DFT results

r2SCAN meta-GGA predicts that Al4AuCuSc6 (I4/mmm) has a θD from the mean sound velocity of 379.4 K.

HISS+SOC predicts that a (100) slab of Au3Zr (Pmmn) (t_film = 9.6 Å) has a calculated band gap of 0.00 eV.